Ge(SiH3)3–OH + H3O⁺(aq) (Ge–O acid hydrolysis, SiGe cluster model) (associative attack at 1 molar etchant, with 3 more water molecules included explicitly) was studied in ωB97M-V/SMD//B3LYP-D4 (remark: this method missed its lab check), where its ΔG‡ component at 25 °C from the electronic energy in vacuum equals -61.3 kJ mol⁻¹, its continuum solvation contribution to the Gibbs energy of activation at 25 °C equals 38.7 kJ mol⁻¹, its ΔZPVE term in ΔG‡ (25 °C) equals 2.1 kJ mol⁻¹, its thermal enthalpy contribution to the Gibbs free energy of activation at 25 °C equals -1.6 kJ mol⁻¹ and its −TΔS contribution to ΔG‡ at 25 °C equals 57.2 kJ mol⁻¹.
Within ωB97M-V/SMD//B3LYP-D4, the cleavage by aqueous HCl of the Ge–N bond in a GeF3-NHGe(OH)3 cluster modeling the oxidized surface of germanium nitride (microsolvated by 3 additional H2O, c(preassociated etchant) = 1 mol/L, associative path) (remark: this method missed its lab check; rough, as its top isn't a saddle) is found to have a ΔG‡ component at 25 °C from the electronic energy in vacuum of 2.0 kJ mol⁻¹, a continuum solvation contribution to the Gibbs energy of activation at 25 °C of 55.6 kJ mol⁻¹, a ΔZPVE term in ΔG‡ (25 °C) of -6.8 kJ mol⁻¹, a thermal enthalpy contribution to the Gibbs free energy of activation at 25 °C of -2.3 kJ mol⁻¹ and a −TΔS contribution to ΔG‡ at 25 °C of 3.5 kJ mol⁻¹.
Within ωB97M-V/SMD//B3LYP-D4, Si(GeH3)3–OH + H3O⁺(aq) (Si–O acid hydrolysis, SiGe cluster model) (associative attack at 1 molar etchant, with 3 more water molecules included explicitly) (remark: this method missed its lab check; probably too high, as the hydronium must stay beside the bond) is found to have a ΔG‡ component at 25 °C from the electronic energy in vacuum of -30.5 kJ mol⁻¹, a continuum solvation contribution to the Gibbs energy of activation at 25 °C of 25.6 kJ mol⁻¹, a ΔZPVE term in ΔG‡ (25 °C) of 11.0 kJ mol⁻¹, a thermal enthalpy contribution to the Gibbs free energy of activation at 25 °C of 0.3 kJ mol⁻¹ and a −TΔS contribution to ΔG‡ at 25 °C of 55.4 kJ mol⁻¹.
the aqueous oxidation of the Si-Sb bond of SiH2(OH)-SbH2 (a cluster model of antimony-doped silicon) by H2O2 with HCl (stepwise oxidation mechanism, with 3 additional explicit waters, etchant as a preformed complex at 1 M) was studied in ωB97M-V/SMD//B3LYP-D4 (remark: this method missed its lab check; probably too high, as this functional overestimates saddles with a long O-O bond), where its ΔG‡ component at 25 °C from the electronic energy in vacuum equals 70.5 kJ mol⁻¹, its continuum solvation contribution to the Gibbs energy of activation at 25 °C equals -18.9 kJ mol⁻¹, its ΔZPVE term in ΔG‡ (25 °C) equals -4.7 kJ mol⁻¹, its thermal enthalpy contribution to the Gibbs free energy of activation at 25 °C equals 1.5 kJ mol⁻¹ and its −TΔS contribution to ΔG‡ at 25 °C equals 47.3 kJ mol⁻¹.
Within ωB97M-V/SMD//B3LYP-D4, F⁻-mediated splitting of Si(OH)3-OSi(OH)2F (SiO2 model cluster) at its Si–O bond under aqueous conditions (associative attack at 1 molar etchant, with 3 more water molecules included explicitly) (remark: this method missed its lab check) is found to have a ΔG‡ component at 25 °C from the electronic energy in vacuum of 77.4 kJ mol⁻¹, a continuum solvation contribution to the Gibbs energy of activation at 25 °C of -29.7 kJ mol⁻¹, a ΔZPVE term in ΔG‡ (25 °C) of -1.2 kJ mol⁻¹, a thermal enthalpy contribution to the Gibbs free energy of activation at 25 °C of -0.1 kJ mol⁻¹ and a −TΔS contribution to ΔG‡ at 25 °C of -0.2 kJ mol⁻¹.
Within ωB97M-V/SMD//B3LYP-D4, the aqueous cleavage of the Ge-Ge bond of GeH(GeH3)(OH)-GeH3 (a cluster model of germanium) by HF with H3O⁺ (microsolvated by 3 additional H2O, c(preassociated etchant) = 1 mol/L, associative path) (remark: this method missed its lab check; ωB97M-V's barriers for Ge and SiGe are far above those from measured etch rates) is found to have a ΔG‡ component at 25 °C from the electronic energy in vacuum of 105.9 kJ mol⁻¹, a continuum solvation contribution to the Gibbs energy of activation at 25 °C of -27.7 kJ mol⁻¹, a ΔZPVE term in ΔG‡ (25 °C) of 7.3 kJ mol⁻¹, a thermal enthalpy contribution to the Gibbs free energy of activation at 25 °C of 2.1 kJ mol⁻¹ and a −TΔS contribution to ΔG‡ at 25 °C of 51.8 kJ mol⁻¹.
Within ωB97M-V/SMD//B3LYP-D4, the aqueous cleavage of the Si-Si bond of SiH(OH)2-SiH3 (a cluster model of silicon) by NH2O⁻ (3 further explicit waters, etchant at 1 mol/L, associative path) (remark: this method missed its lab check) is found to have a ΔG‡ component at 25 °C from the electronic energy in vacuum of 39.2 kJ mol⁻¹, a continuum solvation contribution to the Gibbs energy of activation at 25 °C of -11.1 kJ mol⁻¹, a ΔZPVE term in ΔG‡ (25 °C) of -1.7 kJ mol⁻¹, a thermal enthalpy contribution to the Gibbs free energy of activation at 25 °C of -2.9 kJ mol⁻¹ and a −TΔS contribution to ΔG‡ at 25 °C of 8.5 kJ mol⁻¹.
the aqueous cleavage of the Si-N bond of Si(OH)2F-NHSiH3 (a cluster model of silicon nitride) by HF with H3PO4 (3 further explicit waters, etchant at 1 mol/L, its parts already together, associative path) was studied in ωB97M-V/SMD//B3LYP-D4 (remark: this method missed its lab check; ωB97M-V's Si-N barriers are far below those from measured etch rates), where its ΔG‡ component at 25 °C from the electronic energy in vacuum equals -73.7 kJ mol⁻¹, its continuum solvation contribution to the Gibbs energy of activation at 25 °C equals 40.8 kJ mol⁻¹, its ΔZPVE term in ΔG‡ (25 °C) equals 21.2 kJ mol⁻¹, its thermal enthalpy contribution to the Gibbs free energy of activation at 25 °C equals -6.3 kJ mol⁻¹ and its −TΔS contribution to ΔG‡ at 25 °C equals 68.6 kJ mol⁻¹.
Within ωB97M-V/SMD//B3LYP-D4, water attack on cluster-modeled SiGe (Si(OH)F2-GeH3) with Si-Ge bond rupture in aqueous solution (associative mechanism, in pure water, 3 extra water molecules treated explicitly) (remark: this method missed its lab check; ωB97M-V's barriers for Ge and SiGe are far above those from measured etch rates) is found to have a ΔG‡ component at 25 °C from the electronic energy in vacuum of 113.1 kJ mol⁻¹, a continuum solvation contribution to the Gibbs energy of activation at 25 °C of -85.1 kJ mol⁻¹, a ΔZPVE term in ΔG‡ (25 °C) of -0.6 kJ mol⁻¹, a thermal enthalpy contribution to the Gibbs free energy of activation at 25 °C of -0.8 kJ mol⁻¹ and a −TΔS contribution to ΔG‡ at 25 °C of 42.9 kJ mol⁻¹.
aqueous Ga-N scission with the HF/H3O⁺ pair as the etchant (Ga(OH)2(H2O)-NHGa(OH)2(H2O) cluster for GaN) (3 more waters included explicitly, 1 mol dm⁻³ etchant with its components already associated, metal first takes up the new ligand) was studied in ωB97M-V/SMD//B3LYP-D4 (remark: this method missed its lab check; rough, as its top isn't a saddle; the metal has fewer neighbors than in many solids, so may react far more easily than its film; the metal may hold too few waters; ωB97M-V's barriers on metals are below measured ones; forms with a further bridge, which can be much lower, were left out), where its ΔG‡ component at 25 °C from the electronic energy in vacuum equals 82.5 kJ mol⁻¹, its continuum solvation contribution to the Gibbs energy of activation at 25 °C equals 6.9 kJ mol⁻¹, its ΔZPVE term in ΔG‡ (25 °C) equals -14.0 kJ mol⁻¹, its thermal enthalpy contribution to the Gibbs free energy of activation at 25 °C equals 3.2 kJ mol⁻¹ and its −TΔS contribution to ΔG‡ at 25 °C equals -10.5 kJ mol⁻¹.
HfO2 etching by aqueous HF2⁻ plus NH4⁺ (cluster Hf(OH)3-OHf(OH)3, Hf-O bond broken) (3 more waters included explicitly, 1 mol dm⁻³ etchant with its components already associated, metal first takes up the new ligand) was studied in ωB97M-V/SMD//B3LYP-D4 (remark: this method missed its lab check; the metal has fewer neighbors than in many solids, so may react far more easily than its film; the metal may hold too few waters; ωB97M-V's barriers on metals are below measured ones; forms with a further bridge, which can be much lower, were left out), where its ΔG‡ component at 25 °C from the electronic energy in vacuum equals 54.0 kJ mol⁻¹, its continuum solvation contribution to the Gibbs energy of activation at 25 °C equals -11.5 kJ mol⁻¹, its ΔZPVE term in ΔG‡ (25 °C) equals 2.6 kJ mol⁻¹, its thermal enthalpy contribution to the Gibbs free energy of activation at 25 °C equals -5.5 kJ mol⁻¹ and its −TΔS contribution to ΔG‡ at 25 °C equals 13.1 kJ mol⁻¹.